Calculated properties

compound & symmetry & functional & result \\
\hline
triclinic Mn$_{7}$Sn(PO$_{4}$)$_{12}$ & P1, No. 1 & r2SCAN+U & average Bader volume of Mn 6.5 Å^3; average Bader volume of Sn 9.4 Å^3; average Bader volume of P 2.7 Å^3; average Bader volume of O 14.5 Å^3 \\
Ca5CoO6 & C2/m & r2SCAN+U & average Bader volume of Ca 11.3 Å^3; average Bader volume of Co 10.9 Å^3; average Bader volume of O 14.8 Å^3 \\
orthorhombic FeNiSi & Pnma, No. 62 & r²SCAN & average Bader volume of Fe 10.9 Å^3; average Bader volume of Ni 11.7 Å^3; average Bader volume of Si 11.5 Å^3 \\
orthorhombic Co$_{5}$Ni$_{6}$Rh & Cmmm, No. 65 & r²SCAN & average Bader volume of Co 10.5 Å^3; average Bader volume of Ni 10.8 Å^3; average Bader volume of Rh 14.4 Å^3 \\
tetragonal Ge$_{3}$O$_{4}$ & P4$_{2}$/mbc, No. 135 & r²SCAN & average Bader volume of Ge 13.9 Å^3; average Bader volume of O 12.3 Å^3 \\
CsGaF4 & P4/mmm & r²SCAN & average Bader volume of Cs 32.8 Å^3; average Bader volume of Ga 6.5 Å^3; average Bader volume of F 14.5 Å^3 \\
hexagonal Ta$_{3}$TeI$_{7}$ & P6$_{3}$mc, No. 186 & r2SCAN+rVV10 & average Bader volume of Ta 16.0 Å^3; average Bader volume of Te 34.4 Å^3; average Bader volume of I 38.6 Å^3 \\
monoclinic La$_{3}$Mg$_{3}$Ru$_{2}$ & C2/m, No. 12 & r²SCAN & average Bader volume of La 27.0 Å^3; average Bader volume of Mg 19.9 Å^3; average Bader volume of Ru 33.1 Å^3 \\
trigonal PdAuGe$_{2}$ & P-3m1, No. 164 & r²SCAN & average Bader volume of Pd 17.7 Å^3; average Bader volume of Au 21.4 Å^3; average Bader volume of Ge 16.5 Å^3 \\
monoclinic Ba$_{6}$RhSe$_{2}$I$_{3}$ & C2/m, No. 12 & r2SCAN+rVV10 & average Bader volume of Ba 30.4 Å^3; average Bader volume of Rh 44.3 Å^3; average Bader volume of Se 43.0 Å^3; average Bader volume of I 53.4 Å^3 \\
triclinic C$_{16}$H$_{26}$NiO$_{2}$S$_{4}$ & P-1, No. 2 & r2SCAN+rVV10 & average Bader volume of Ni 13.3 Å^3; average Bader volume of H 6.7 Å^3; average Bader volume of C 8.1 Å^3; average Bader volume of O 14.4 Å^3; average Bader volume of S 27.1 Å^3 \\
InGaBi & I4mm & r2SCAN+rVV10 & average Bader volume of In 24.8 Å^3; average Bader volume of Ga 21.0 Å^3; average Bader volume of Bi 30.2 Å^3 \\